amorphous In-Ga-Zn oxide (In:Ga:Zn = 2:2:1), Ga atom (bonded to 4 O at 1.84 to 1.91 Å), defect-free, quenched sample 2; HSE06 on r2SCAN geometries (remark: such values missed their lab check; a learned potential made the glass); C_Q(⁷¹Ga) 16.4 MHz
a-InGaZnO4 at a low density of 4.75 g/cm³, Ga atom (bonded to 4 O; 3.76 Å from the defect) at interstitial H (charge +1; as a hydroxyl; nearest metals Zn at 2.4 Å, Zn at 2.4 Å, Ga at 2.7 Å, In at 2.9 Å and Zn at 3.4 Å); LAK on r2SCAN geometries (remark: such values missed their lab check; a learned potential made the glass); C_Q(⁷¹Ga) 13.1 MHz
amorphous oxide with a metal composition of In:Ga:Zn = 4:2:3, Ga atom (bonded to 4 O; 3.94 Å from the defect) at interstitial H (charge +1; as a hydroxyl; nearest metals Ga at 2.5 Å, In at 2.5 Å, In at 2.6 Å, Ga at 2.7 Å and In at 2.8 Å); LAK on r2SCAN geometries (remark: such values missed their lab check; a learned potential made the glass); C_Q(⁷¹Ga) 14.3 MHz
amorphous oxide with a metal composition of In:Ga:Zn = 4:1:1, Ga atom (bonded to 5 O; 2.22 Å from the defect) at an O vacancy (charge +2; the missing O was bonded to 2 In and 2 Ga; nearest metals Ga at 2.2 Å, In at 2.3 Å, In at 2.5 Å, Ga at 2.8 Å and Zn at 3.3 Å); LAK on r2SCAN geometries (remark: such values missed their lab check; a learned potential made the glass; includes a lasting rearrangement of the glass); C_Q(⁷¹Ga) 19.7 MHz
amorphous Ga-Zn mixed oxide with a molar Ga-to-Zn ratio of 5:1, Ga atom (bonded to 4 O at 1.85 to 1.97 Å) (the lower in coupling of 2 such), quenched, defect-free, sample ID 2; LAK on r2SCAN geometries (remark: such values missed their lab check; a learned potential made the glass); C_Q(⁷¹Ga) -24.4 MHz
amorphous oxide with a metal composition of In:Ga:Zn = 1:2:1, Ga atom (bonded to 5 O; 3.98 Å from the defect) at an O vacancy (charge +2; the missing O was bonded to 3 Ga; nearest metals Ga at 2.0 Å, Ga at 2.1 Å, Ga at 2.2 Å, Zn at 2.7 Å and Zn at 3.1 Å); HSE06 on r2SCAN geometries (remark: such values missed their lab check; a learned potential made the glass; the sign means little, as η is near 1); C_Q(⁷¹Ga) 19.8 MHz
amorphous oxide with a metal composition of In:Ga:Zn = 2:1:1, Ga atom (bonded to 4 O; 3.89 Å from the defect) at an O vacancy holding one H (charge -1; as H on metal; the missing O was bonded to 1 In, 1 Ga and 1 Zn; nearest metals In at 2.2 Å, In at 2.6 Å, Ga at 3.3 Å, Zn at 3.6 Å and Ga at 3.8 Å); LAK on r2SCAN geometries (remark: such values missed their lab check; a learned potential made the glass; it may ionize in a larger cell; metals trap two of the electrons, and in HSE06 such forms are almost never as stable as charge +1; includes a lasting rearrangement of the glass); C_Q(⁷¹Ga) -19.4 MHz
amorphous In-Ga mixed oxide with a molar In-to-Ga ratio of 1:1, Ga atom (bonded to 4 O; 3.46 Å from the defect) at an O vacancy (charge +2; the missing O was bonded to 2 In and 1 Ga; nearest metals In at 2.2 Å, In at 2.2 Å, Ga at 2.3 Å, Ga at 3.5 Å and Ga at 3.5 Å); r2SCAN (remark: such values missed their lab check; a learned potential made the glass); C_Q(⁷¹Ga) 17.5 MHz; asymmetry parameter of the nuclear quadrupole interaction 0.79